Formula & Symmetry & System & Theory & Remark & Result \\
\hline
MgSe$_4$Zn$_3$ & P$\bar{4}$3m, #215 & silicon dopant on a magnesium site, ordered alloy & r2SCAN & - & unpaired electron count at charge +2 0.0; unpaired electron count at charge +1 1; unpaired electron count at charge 0 0.0 \\
rhombohedral perovskite AlLaO$_3$ & - & silicon dopant on an oxygen site & r2SCAN & - & unpaired electron count at charge -2 0.0; m$_{loc}$(Si), q = +3, PAW-sphere projection 0.24 Bohr magnetons; m$_{loc}$(Si), q = -1, PAW-sphere projection 0.23 Bohr magnetons \\
HfZrO4 & Cmmm & Cu on Zr's site & r2SCAN & the spin is unsure & unpaired electron count at charge +3 0.0; unpaired electron count at charge +2 1; unpaired electron count at charge -1 2; unpaired electron count at charge -2 1; unpaired electron count at charge -3 0.0; m$_{loc}$(Cu), q = +2, PAW-sphere projection 0.63 Bohr magnetons \\
ferroelectric LiNbO$_3$ & - & nickel dopant on a niobium site & r2SCAN & - & unpaired electron count at charge +2 1; unpaired electron count at charge +1 0.0; unpaired electron count at charge -1 0.0; unpaired electron count at charge -2 1; unpaired electron count at charge -3 2 \\